{"compound": "BiNa11O16Sn4", "space_group": "P2", "system": "start: HSE06", "method": "G₀W₀@HSE06", "min. Eg^dir (G0W0, HSE06 start) [eV]": 3.18, "excess of the smallest direct quasiparticle bandgap over the fundamental one in one-shot GW from HSE06 [eV]": 0.10}
{"compound": "Rb3S2F", "space_group": "P4/mmm", "method": "G₀W₀@HSE06", "min. Eg^dir (G0W0, HSE06 start) [eV]": 4.14, "excess of the smallest direct quasiparticle bandgap over the fundamental one in one-shot GW from HSE06 [eV]": 0.00}
{"compound": "GaMg2N4Sb", "space_group": "Pmn2_1", "method": "G₀W₀@HSE06", "min. Eg^dir (G0W0, HSE06 start) [eV]": 3.34, "excess of the smallest direct quasiparticle bandgap over the fundamental one in one-shot GW from HSE06 [eV]": 0.00}
{"compound": "ordered Cd0.5Zn0.5Te", "space_group": "P-4m2", "method": "G₀W₀@HSE06", "min. Eg^dir (G0W0, HSE06 start) [eV]": 2.23, "excess of the smallest direct quasiparticle bandgap over the fundamental one in one-shot GW from HSE06 [eV]": 0.00}
{"compound": "F13Ge2Sc2Te", "space_group": "P-1", "system": "start: HSE06", "method": "G₀W₀@HSE06", "min. Eg^dir (G0W0, HSE06 start) [eV]": 4.43, "excess of the smallest direct quasiparticle bandgap over the fundamental one in one-shot GW from HSE06 [eV]": 0.00}